With r2SCAN, we obtain for ruthenium-site gold (site 3 of 5) in Ru9Ir (P-6m2) (x_Au = 11.1%) a lattice constant a of 2.722 Å, a lattice constant c of 21.79 Å, a mean distance from the doped site to its 12 nearest neighbours of 2.807 Å and a change in volume per atom of 3.040 %. Calculations on fluorine-site oxygen (3-fold site) in Na2CrF4 (P2_1/c) (1-in-16 replacement) with HSE06 yield a lattice constant a of 3.299 Å, a lattice constant b of 9.583 Å, a lattice constant c of 5.632 Å, a mean distance from the doped site to its nearest neighbour of 1.862 Å and a change in volume per atom of -2.506 %. Calculations on ordered In0.125Al0.875P0.625As0.375 (Cm) with r2SCAN yield a lattice constant a of 25.98 Å, a lattice constant b of 3.960 Å and a lattice constant c of 6.854 Å. Calculations on Hf5MoSi4 (P4/m) with r2SCAN yield a lattice constant a of 6.826 Å, a lattice constant c of 3.690 Å, a density of 10.63 g/cm³, a mean distance to the nearest neighbour of 2.575 Å and a mean distance from Hf to its 4 nearest neighbours of 2.708 Å. With r2SCAN, we obtain for Ga substituting for B in ZrCo3B2 (P6/mmm) (1 in 12) a lattice constant a of 4.869 Å, a lattice constant c of 3.039 Å, a mean distance from the doped site to its 6 nearest neighbours of 2.311 Å and a change in volume per atom of 2.484 %. With r2SCAN, we obtain for Pb substituting for Mg in MgLaPd4In2 (R-3m) (1 in 4) a lattice constant a of 4.568 Å, a lattice constant c of 26.39 Å, a mean distance from the doped site to its 8 nearest neighbours of 2.813 Å and a change in volume per atom of 1.607 %. Calculations on sulfur-site nitrogen (next to 6 Sr) in ordered Sr0.75Ca0.25S (P4/mmm) (1-in-16 replacement) with r2SCAN yield a lattice constant a of 4.199 Å, a lattice constant c of 11.81 Å, a mean distance from the doped site to its 6 nearest neighbours of 2.867 Å and a change in volume per atom of -1.937 %. With r2SCAN, we obtain for Al substituting for B (site 3 of 3) in Hf2B3 (Cmcm) (1 in 30) a lattice constant a of 3.499 Å, a lattice constant b of 20.25 Å, a lattice constant c of 3.192 Å, a mean distance from the doped site to its 2 nearest neighbours of 2.097 Å and a change in volume per atom of 2.058 %.